DFT results

Task: estimate the GW (G0W0 from r2SCAN) result for ordered CaGe₀.₅Si₀.₅N₂ (I4̄, No. 82).
Answer: calculated minimum direct band gap 5.40 eV, quasiparticle weight at the valence band maximum 0.78, Z_CBM 0.82, calculated fundamental gap including spin–orbit effects 5.40 eV and calculated E_g^dir (with SOC) 5.40 eV

Task: estimate the r2SCAN meta-GGA result for HfTi₂Ni₄As₄ (Pm, No. 6).
Answer: number of electrons in occupied 4s states per As atom 1.6, occupied As 4s band center relative to the Fermi level -12.32 eV, number of electrons in occupied 4p states per As atom 3.8 and occupied As 4p band center relative to the Fermi level -4.53 eV

Q: What does r2SCAN meta-GGA give for La₂Au₃Al₅ (Ibam, No. 72)?
A: The formation energy per atom is -0.78 eV atom⁻¹.

Task: estimate the r2SCAN+rVV10 result for Ba₈Pt₃Cu (R3̄m, No. 166).
Answer: closest Ba–Pt contact distance 3.10 Å and closest Ba–Cu contact distance 3.20 Å

Q: What does r2SCAN meta-GGA give for MnFeAl (P4/nmm, No. 129)?
A: The interband imaginary permittivity ε″ at 0.5 eV is 76, the interband imaginary permittivity ε″ at 0.75 eV is 53, the interband imaginary permittivity ε″ at 1 eV is 39, the interband imaginary permittivity ε″ at 1.25 eV is 29, the interband imaginary permittivity ε″ at 1.5 eV is 23 and the interband imaginary permittivity ε″ at 2 eV is 19.

Q: What does r2SCAN meta-GGA give for Mg₃Zr₂In₃ (Pmmm, No. 47)?
A: The R at λ = 450 nm is 49 %, the R at λ = 550 nm is 53 %, the R at λ = 633 nm is 52 % and the R at λ = 650 nm is 52 %.

Q: What does r2SCAN meta-GGA give for La₄GaSb (C2/c, No. 15)?
A: The Sb quadrupolar coupling magnitude is 86.9 MHz and the highest Sb NQR frequency is 26.1 MHz.

Q: What does r2SCAN+rVV10 give for Pb₂US₄Br (C2/m, No. 12)?
A: The U-site μ_spin magnitude (incl. SOC) is 1.08 μ_B.

Task: estimate the r2SCAN meta-GGA result for Ti₃Ir₂CuGa₂Al (Amm2, No. 38).
Answer: free-carrier plasma frequency 1.39 eV, root-mean-square Fermi velocity 2.32 ×10⁵ m/s, resistivity–mean free path product (ρλ) 74.2 ×10⁻¹⁶ Ω m², minimum plasma frequency 0.92 eV, plasma frequency along the direction where it is highest 1.84 eV and product of resistivity and electron mean free path along the most favourable axis 59.6 ×10⁻¹⁶ Ω m²

Task: estimate the HSE06 hybrid DFT result for Mn₃VO₈ (Cmc2₁, No. 36).
Answer: largest sphere-integrated Mn moment magnitude 2.67 μ_B and largest sphere-integrated V moment magnitude 0.80 μ_B

Task: estimate the r2SCAN+rVV10 result for C₁₀H₂₄Br₂GeP₂ (C2/c, No. 15).
Answer: closest C–H contact distance 1.09 Å, closest C–P contact distance 1.82 Å, closest Ge–P contact distance 2.46 Å and closest H–Br contact distance 2.70 Å

Q: What does r2SCAN+rVV10 give for K₃NpV₂Se₆ (C2/m, No. 12)?
A: The DOS at the Fermi level is 0.61 per eV per atom.

Task: estimate the r2SCAN+rVV10 result for C₁₄H₁₂CoN₂O₁₀ (P1̄, No. 2).
Answer: formation energy per atom -0.60 eV atom⁻¹

Task: estimate the r2SCAN meta-GGA result for Rb2SrCr3H12 (R-3m).
Answer: closest Cr–H contact distance 1.72 Å, closest Sr–H contact distance 2.41 Å and closest Rb–H contact distance 2.75 Å

Task: estimate the r2SCAN meta-GGA result for Hf₂Co₄P₃ (P6̄2m, No. 189).
Answer: N(E_F) with SOC 0.37 per eV per atom and atomization energy per atom with SOC 5.47 eV atom⁻¹

Task: estimate the r2SCAN+rVV10 result for Y3MgIn4Te8 (R-3m).
Answer: (ρλ)_max (worst transport axis) 76.8 ×10⁻¹⁶ Ω m²

Task: estimate the r2SCAN+rVV10 result for C₁₁H₁₂Cl₃NO₃ (P1̄, No. 2).
Answer: average Bader volume per C atom 9.0 Å³, average Bader volume per H atom 5.9 Å³, average Bader volume per O atom 15.5 Å³, average Bader volume per N atom 13.6 Å³ and average Bader volume per Cl atom 30.9 Å³

Q: What does r2SCAN+rVV10 give for YAuTe₂ (Ima2, No. 46)?
A: The hole mass along the a-axis is 0.21 m_0, the hole effective mass along the b axis is 0.35 m_0 and the hole effective mass along [001] is 3.8 m_0.

Task: estimate the r2SCAN+rVV10 shifted to the HSE06 gap result for C₁₆H₃₂Co₃N₆O₁₆S₂ (P1̄, No. 2).
Answer: zero-frequency electronic refractive index 1.63, high-frequency dielectric constant ε_∞ 2.67, refractive index at 589 nm 1.65, optical anisotropy Δn in the long-wavelength limit 0.073, birefringence at 589 nm 0.081 and Abbe number (ν_d) 54

Q: What does r2SCAN+rVV10 give for C₈H₁₄O₂N₂ (P1̄, No. 2)?
A: The energy offset between the first and second valence bands is 0.29 eV.

Q: What does r2SCAN meta-GGA give for Pt12Ga3Ge (P4/mmm)?
A: The interband imaginary permittivity ε″ at 0.5 eV is 9.2, the interband imaginary permittivity ε″ at 0.75 eV is 15, the interband imaginary permittivity ε″ at 1 eV is 24, the interband imaginary permittivity ε″ at 1.25 eV is 29, the interband imaginary permittivity ε″ at 1.5 eV is 30 and the interband imaginary permittivity ε″ at 2 eV is 45.

Task: estimate the r2SCAN meta-GGA result for Sm₂ReC₂ (Pnma, No. 62).
Answer: volume 17.6 Å^3/atom

Q: What does r2SCAN+rVV10 give for La₃IrSe₂ (Fddd, No. 70)?
A: The N(E_F) with SOC is 0.52 per eV per atom.

Q: What does r2SCAN with spin–orbit coupling give for Na₃Ca₂PaTe₆ (C2/m, No. 12)?
A: The r2SCAN band gap with spin-orbit coupling is 1.20 eV.